Calculations on Be2 Cd1 Te3 in I4/mmm with r2SCAN yield an average volume per atom of 23 Å³/atom.